Simulation summary

Formula; Space group; Functional; Result
Lu6Hf3N10; C2/m; r2SCAN meta-GGA; bulk modulus B0 187 GPa
Hg3Ga2Sn6I14Br2Cl8; P-1; r2SCAN meta-GGA; atomic volume 40 A^3/atom